First-principles data

Q: What does HSE06 hybrid DFT give for monoclinic Sr2FeNbO6 (C2/m) (+2.4% uniaxial strain along [010]) (remark: not the ground state)?
A: The longest center-to-vertex distance in the Fe coordination polyhedron is 2.041 Å and the mean strain normal to the load axis is -0.574 %.

Q: What does r2SCAN meta-GGA give for monoclinic Sr2RuCoO6 (C2/m)?
A: The reflectance at 589 nm is 34.40 %, the refractive index at a wavelength of 589 nm is 2.063, the 589 nm extinction coefficient is 1.788, the refractive index at a wavelength of 193 nm is 1.288 and the 193 nm extinction coefficient is 0.921.